{"formula": "Ca1 Mg1 O8 Y2", "sg": "Cm", "xc": "r²SCAN", "remark": "doubtful: the average over energy may be far from the value at the Fermi level itself, and can even change the other way", "DOS within ~0.4 eV of E_F [states/eV per atom]": 0.785}
{"formula": "Ti5TaSb2", "sg": "P-4m2", "xc": "LDA", "DOS within ~0.4 eV of E_F [states/eV per atom]": 1.397}